Calculated properties

## Cs2LiIrBr6(11-20) slab (space group #164), thickness t = 14.9 Å
HISS results
calculated electronic band gap: 3.72 eV

## Al5PAsSb3(100) slab (space group #44), thickness t = 8.4 Å
vdW-DF2 results
electron affinity: 3.97 eV

## Co5IrCu2Al6 (space group Pm)
HSE06 results
calculated electronic band gap: 0.00 eV

## AuAg(001) slab (space group #51), thickness t = 20.0 Å
PBEsol+D3(BJ) results
DOS within ~0.2 eV of EF: 0.289 states/eV per atom

## Ga3Al3PAs5 (space group #1), neutral phosphorus antisite on the aluminum site (P_Al) (site 2 of 3), pure-element reservoirs, 24-atom supercell
r2SCAN results
E_form: 3.09 eV

## PtCuAl (space group #216)
LDA results
calculated electronic band gap: 0.00 eV

## Ti2CrN3 (space group #12), bismuth dopant on a titanium site (Bi_Ti) (site 2 of 3), 8.33% Bi-doped
r2SCAN results
remark: doubtful
DOS within ~0.4 eV of EF: 0.360 states/eV per atom
spin polarisation near the Fermi level: -20.77 %
M_tot per cell: 9.427 μ_B
largest atomic spin magnetic moment: 2.295 μ_B

## orthorhombic CuGeO3
LDA results
remark: not the ground state
largest atomic spin magnetic moment: 0.535 μ_B

## LiZrPtGa (space group F-43m), (110) surface, 6.7 Å film
BEEF-vdW results
E_vac − EF: 3.45 eV

## MgV2O6 (space group #12), tin dopant on a vanadium site (Sn_V), on 1 of 12 sublattice sites
HSE06 results
remark: doubtful: a label or description may not fit the structure that was computed
calculated max. energy gap near EF: 2.355 eV

## InAlPAs (space group #115), neutral aluminum antisite on the arsenic site (Al_As), pure-element reservoirs, 32-atom supercell
rev-vdW-DF2 results
E_form: 2.53 eV

## SrTaIr2Al(100) slab (space group #119), thickness t = 6.3 Å
mTASK results
calculated electronic band gap: 0.00 eV